r²SCAN predicts that a pair of C40-VSi2(0001) leads joined through 7 × 10¹⁴ atoms cm⁻² of fluorine (bottom layer named first, in-plane close-packed directions parallel) (remark: an idealized interface; a lower structure may exist) has an electrons lost per unit area by the F (Bader analysis, negative if gained) of -5.7 e/nm².
ωB97X-D3(BJ) predicts that the transition state of the gas-phase reaction Al(CH3)3 + Si(OCH3)(OSiH3)3 → Al(OSi(OSiH3)3)(CH3)2 + C2H6 (singlet path; second reactant: a molecular model of a methoxy group; surface modeled: silica) has a breaking aluminum–carbon bond distance of 2.09 angstrom, a Mayer bond order (MBO) of the Al–C bond being broken of 0.71, a breaking carbon–oxygen bond distance of 2.18 angstrom, a Mayer bond order (MBO) of the C–O bond being broken of 0.22, a d(Al–O) of the forming bond of 1.80 angstrom and a MBO(Al···O) for the bond being formed of 0.69.
HSE06-D3(BJ)//r2SCAN+rVV10 gives the reaction OH* + PhCOOH → C7H5O2* + H2O (PhCOOH = benzoic acid) on non-crystalline Al2O3 with 7.2 surface OH groups per square nanometer (cell footprint 1.11 nm²) (remark: r2SCAN+rVV10 missed its lab check on barriers; a lower path may exist; an unconfirmed saddle; one patch of a glass that a learned potential made; the slab has a lower form) a TS energy relative to separated reactants of -1.18 eV.
harmonic transition-state theory on optB88-vdW//rev-vdW-DF2 gives the reaction MoO* → Mo* + O* on Mo(110) precovered with 10.7 O per nm² (1.12 nm² cell) (remark: the same calculation in rev-vdW-DF2 missed its lab check on clean surfaces' barriers; the layer rearranges into a higher form than its reference, and a lower one may exist; an adsorbed state may be short-lived; the layer has a lower arrangement that the search missed; the saddle has no imaginary mode on a rigid slab; may be too fast, as any rise to the separated fragments isn't counted) a log₁₀ of the forward rate constant kf (s⁻¹) at 200 °C of 3.2, a log₁₀ of the forward rate constant kf (s⁻¹) at 300 °C of 4.9 and a log₁₀ of the forward rate constant kf (s⁻¹) at 400 °C of 6.1.
harmonic transition-state theory on rev-vdW-DF2 predicts that the elementary step SiClN(CH3)2* → N(CH3)2* + SiCl* over silicon-terminated ZrSi2(021) indexed with c < a < b (remark: this method missed its lab check on barriers) has a log₁₀ of the forward rate constant kf (s⁻¹) at 200 °C of 9.5, a log₁₀ of the forward rate constant kf (s⁻¹) at 300 °C of 10.2, a log₁₀ of the forward rate constant kf (s⁻¹) at 400 °C of 10.6 and a log10 of the reverse rate constant in s⁻¹ at 300 °C, per site at unit coverages of 2.7.
optB88-vdW//r2SCAN+rVV10 predicts that the reaction [C6H6N]* + MoCl5 → Cl* + [C6H6N]MoCl4 at a full inhibitor layer of aniline (bound by aniline + OH* → C6H6N* + H2O; 4.2 per nm²), less one molecule per cell, on non-crystalline HfO2 with 6.7 surface OH groups per square nanometer (cell footprint 1.19 nm²) (remark: not checked against measurements; one patch of a glass that a learned potential made) has a TS energy relative to separated reactants of -0.82 eV, an Ea from the adsorbed state of 0.77 eV and a reaction energy to the fully separated products, referenced to the separated reactants of -0.70 eV.
r2SCAN on HSE06 geometries gives the complex formed by a P atom occupying a Si lattice site and a C atom occupying an O lattice site in low quartz (silicon dioxide) (charge 0, spin 1/2, about C1 symmetry, nucleus: O with 2 Si at 1.60 to 1.63 Å, 2.85 Å from the atom with the most spin) a ¹⁷O nuclear quadrupole coupling e²Qq/h of -4.98 MHz and a Voronoi atomic spin population ρ of 0.010 electrons.
LAK on r2SCAN geometries predicts that an In atom (bonded to 6 O; 3.39 Å from the defect) at interstitial H (charge -1; as H on metal; nearest metals Ga at 1.7 Å, Ga at 1.8 Å, Ga at 2.5 Å, In at 2.8 Å and Ga at 3.2 Å) in amorphous InGaZnO4 (cooled at 270 K/ps) (remark: such values missed their lab check, which had only other elements; a learned potential made the glass; usually not the lowest form at this charge; includes a lasting rearrangement of the glass) has a ¹¹⁵In quadrupolar coupling constant C_Q of -196 MHz.
rev-vdW-DF2//r2SCAN+rVV10 gives the etch step *PtCl + *Cl → PtCl2(g) (the Pt is an adatom, and takes Cl from the terrace) on Pt(111) at a terrace loading of 5.6 Cl/nm² (simulation cell with a 1.07 nm² cross-section parallel to the surface) (remark: not checked against measurements; its electronic state is in doubt; the open-shell product is less sure; the saddle may be that of another motion) an overall activation barrier including product desorption (maximum energy increase from any state to a subsequent one) of 3.01 eV.
RPBE-D3(0) on r2SCAN+rVV10 geometries gives one Br atom on free-standing pristine monolayer h-BN (remark: r2SCAN+rVV10 missed the one such barrier measured; bonds of the sheet break open; partly strain, at r2SCAN+rVV10's lattice constant) a transition-state energy for permeation relative to the free atom of 9.24 eV and an energy relative to ½ Br2 (at the transition state for passing through) of 10.35 eV.
ωB97M-V/SMD//B3LYP-D4 with no outer waters gives the water-solvated [MoCl(OH)2(H2O)3] complex (octahedrally coordinated, quartet spin state) a partial charge on Mo from IAO population analysis of 1.35 e, a chlorine ligand partial charge from intrinsic atomic orbital analysis of -0.63 e, a mean IAO partial charge on the H₂O ligands of 0.16 e, an average IAO charge per hydroxide ligand of -0.60 e, an IAO charge on the most positive H of 0.438 e and a Nα − Nβ on Mo of 2.80.
r2SCAN-D4//PBE0-D3(BJ) gives the gas-phase reaction TeH(SiH3) → Te + SiH4 (remark: not checked against measurements; spin-orbit coupling is treated only roughly) a reaction enthalpy at 298 K of 158.5 kJ mol⁻¹.
ωB97X-D3(BJ) predicts that gaseous RuO(OH)⁺ (singlet, cation of: hydroxooxoruthenium) has a shortest distance from the central ruthenium atom to a ligand oxygen atom of 1.569 angstrom, a longest center-to-ligand Ru–O distance of 1.778 angstrom and an O–Ru–O interatomic angle of 165 °.
rev-vdW-DF2//r2SCAN+rVV10 predicts that the reaction O(surface) + F2(g) → 2 F(surface) + 1/2 O2(g) on rearranged form of fluorinated β-Ga2O3(010), with terminal F and bridging F, after replacing 1.5 O per nm² by 2 F each (simulation cell with a 1.37 nm² cross-section parallel to the surface) (remark: not checked against measurements) has an avg. reaction energy, zero to current coverage of -3.77 eV.
rev-vdW-DF2 gives a parallel bilayer of MoS2 sliding from AbA BcB to AbA CaC stacking (at -2% biaxial strain, sites lettered from the bottom, anions in capitals) (remark: not checked against measurements; sensitive to the choice of valence shells) an energy per unit length of a shear soliton (FK model) of 0.997 eV/nm, a tensile domain wall energy (Frenkel-Kontorova model) of 1.603 eV/nm and a tensile domain wall width (Frenkel-Kontorova model) of 6.68 nm.
PBEsol on r2SCAN+rVV10 geometries gives La in place of Hf at the 180° domain wall on (100) in polar orthorhombic (Pca21) HfO2 (with the tetragonal pattern reversed and the polar layers in register, charge -1, defect at (0, 0, 0) of the non-polar parent's cell, one defect per 51 Å² of wall, wall moving with oxygen crossing the cation plane) (remark: not checked against measurements; uncorrected for its images' field, which can attract the wall) a barrier to the wall stepping through the defect in the more favourable direction of 0.045 eV, an energy barrier for the domain wall to step through the defect in the harder direction of 0.297 eV, an overall DW propagation barrier across the defect site (easier direction) of 0.510 eV and an overall migration barrier of the domain wall past the defect in the harder direction of 0.550 eV.
r2SCAN + harmonic transition-state theory gives Cl interstitial migration in tantalum monocarbide (TaC) (space group No. 225) (at rest Cl takes a site of C and pushes that atom out, under 1 bar each of HCl and H2, as if the solution stayed dilute and no compound formed) (remark: not checked against measurements; the small cell strains the interstitial, raising its energy; the small cell strains the saddle, raising its energy; a lower path may have been missed) a log10 permeability in atoms/(m·s) at 100 °C of -155.2, a log10 permeability in atoms/(m·s) at 400 °C of -78.4 and a log10 permeability in atoms/(m·s) at 800 °C of -42.8.
PBE0-D3(BJ)//ωB97X-D3(BJ) gives gaseous TiCp(OMe)2 (name: (cyclopentadienyl)dimethoxotitanium) (remark: not checked against measurements) a vertical ionization energy of 6.54 eV and an AIE of 6.37 eV.
transition-state theory on r2SCAN on r2SCAN+rVV10 geometries gives one CH4 molecule in a-Si4O5N2 (remark: not checked against measurements; a learned potential made the glass; uncertain by an order of magnitude or more; a real film may be far more permeable) a lg P at 25 °C (permeability P in mol/(m·s·Pa), dilute permeant, median over 5 cells) of -70.9, a lg P at 200 °C (permeability P in mol/(m·s·Pa), dilute permeant, median over 5 cells) of -50.3, a lg P at 400 °C (permeability P in mol/(m·s·Pa), dilute permeant, median over 5 cells) of -39.9 and a lg P at 900 °C (permeability P in mol/(m·s·Pa), dilute permeant, median over 5 cells) of -29.2.
transition-state theory on r2SCAN+rVV10 gives the reaction B-N + HF → B-F + H-N of one molecule with one B-N bond in amorphous sp²-bonded BN (at one 1.48 Å bond picked for a low transition state, with the attacked B bonded to 3 N, and the leaving N to 3 B at angles of 102° and 143° to the bond) (remark: not checked against measurements; the glass is a bond-switching model; the highest of 2 saddles; the H passes by way of another atom; no tunnelling or back reaction) a common logarithm of the preexponential factor A in s⁻¹ (T = 900 °C, zero-point contribution included) of 12.1.
ωB97M-V/SMD//B3LYP-D4 with 12 explicit outer waters gives the water-solvated [Zr(NCS)(OH)3(H2O)2] complex (octahedral, singlet, ligand bound by 1 N; ligand, in any protonation state: thiocyanate) a net IAO charge on the outer-sphere waters of 0.19 e.
LAK on r2SCAN geometries predicts that an O atom (bonded to 3 In and 1 Ga; 2.90 Å from the defect) at an O vacancy holding one H (charge +1; as H on metal; the missing O was bonded to 3 In and 1 Ga; nearest metals In at 2.1 Å, In at 2.4 Å, In at 2.5 Å, Ga at 3.2 Å and Ga at 3.4 Å) in amorphous In-Ga oxide (In:Ga = 3:1) (remark: such values missed their lab check; a learned potential made the glass; includes a lasting rearrangement of the glass) has a NQCC C_Q for ¹⁷O of -2.95 MHz.
r2SCAN ΔSCF on r2SCAN+rVV10 geometries predicts that a C atom (in C3H9Si; bonded to 3 H and Si; one of 3 alike) of reacted SiMe3(OH) (split into C3H9Si (on Si) and OH (on Si)) on bare Si(100), with buckled dimers (p(2×2)) (coverage 0.85 per nm²) (remark: its lab check passed, but had no case like this; other products may be lower) has an EB(C 1s) (adsorbate-free surface E_vac = 0, calibrated to one experimental line) of 289.04 eV.
scalar-relativistic ωB97M-V gives an isolated Mg⁰–Fe⁰ atom pair (zero of energy at infinitely separated atoms, lowest electronic state obtained) (remark: not checked against measurements) a potential energy of interaction with the atoms 0.15 Å apart of 10631.6 eV, a potential energy of interaction with the atoms 0.2 Å apart of 6058.7 eV, a potential energy of interaction with the atoms 0.25 Å apart of 3832.6 eV, a potential energy of interaction with the atoms 0.3 Å apart of 2585.3 eV, a potential energy of interaction with the atoms 0.35 Å apart of 1742.1 eV and a potential energy of interaction with the atoms 0.4 Å apart of 1203.2 eV.
harmonic transition-state theory on RPBE//rev-vdW-DF2 predicts that the surface reaction IrO(chd)(ads) → IrO(ads) + chd(ads) on Ir(111) (chd: 1,3-cyclohexadiene) has a log₁₀ of the forward rate constant kf (s⁻¹) at 200 °C of -4.6, a log₁₀ of the forward rate constant kf (s⁻¹) at 300 °C of -1.7, a log₁₀ of the forward rate constant kf (s⁻¹) at 400 °C of 0.4 and a log10 of the reverse rate constant in s⁻¹ at 300 °C, per site at unit coverages of -8.4.
HSE06 on r2SCAN geometries predicts that an O atom (bonded to 2 Ga and 1 Zn; 2.52 Å from the defect) at an O vacancy holding one H (charge +1; as H on metal; the missing O was bonded to 1 In, 1 Ga and 2 Zn; nearest metals Ga at 1.9 Å, Zn at 2.0 Å, In at 2.5 Å, Zn at 2.6 Å and Zn at 3.3 Å) in non-crystalline In–Ga–Zn oxide with [In]:[Ga]:[Zn] = 1:1:4 (remark: such values missed their lab check; a learned potential made the glass) has a NQCC C_Q for ¹⁷O of 4.53 MHz.
r²SCAN predicts that bcc W(110) with one adsorbed C atom per cell (114 Å² surface cell) has a mean interatomic distance of bonded W–C pairs linking added atoms and substrate of 2.20 angstrom.
optB88-vdW//r2SCAN+rVV10 predicts that the reaction butanal → C4H7O* + H* (by C-H scission) on clean Co(0001) surface (cell footprint 0.84 nm²) (remark: r2SCAN+rVV10 missed its lab check on barriers) has an Ea from the adsorbed state of 0.20 eV and a TS energy relative to separated reactants of -0.85 eV.
transition-state theory on HSE06-D3(BJ)//r2SCAN+rVV10 predicts that H2O adsorbed on a full inhibitor layer of (dimethylamino)trimethylsilane (bound by SiMe3(NMe2) + H* → SiC3H9* + C2H7N; 2.8 per nm²) on Cu2O(100) with 5.6 bridging OH per nm² (a model of copper's native oxide) (1.43 nm² cell, gas at 10 Pa) (remark: r2SCAN+rVV10 missed its lab check on layers' densities and losses) has a log10 of the fractional coverage of physisorbed or chemisorbed intact molecules in equilibrium with the gas at 250 °C, not counting reactions of -12.0.
PBE0-D3(BJ)/SMD//B3LYP-D4 with no outer waters and a literature proton hydration energy predicts that the acid-base equilibrium ZnCl(H2O)5⁺ = ZnCl(OH)(H2O)2⁰ + 2 H2O + H⁺ in aqueous medium (remark: the same calculation in ωB97M-V/SMD missed its lab check; the method's mean absolute error on like measurements is 4.1 log units) has an ionisation constant pKa at 25 °C of 6.4.
scalar-relativistic LDA gives an isolated Sb⁰–Ta⁰ atom pair (lowest-energy electronic solution found, head-on encounter, energy as ECM) (remark: not checked against measurements; lacks spin-orbit coupling, which matters here) a turning-point distance for a collision energy of 1 eV of 1.929 angstrom, a turning-point distance for a collision energy of 3 eV of 1.871 angstrom, a turning-point distance for a collision energy of 10 eV of 1.731 angstrom, a turning-point distance for a collision energy of 30 eV of 1.518 angstrom and a turning-point distance for a collision energy of 100 eV of 1.241 angstrom.
r²SCAN predicts that Si on the Cu site at the (101)[010] symmetric tilt grain boundary in θ-CuAl2 (one impurity atom per 0.92 nm²) (remark: not checked against measurements; a lower structure of the clean boundary exists) has a Rice-Wang change in work of separation per solute atom, solute at its most stable site on either fracture surface (negative if embrittling) of -0.69 eV, an areal change in separation energy caused by the solute, for the most favorable site on either fracture surface of -0.12 J m-2 and a surface segregation energy from a substitutional site in bulk CuAl2, solute at its most stable site on either fracture surface (negative if bound) of -0.61 eV.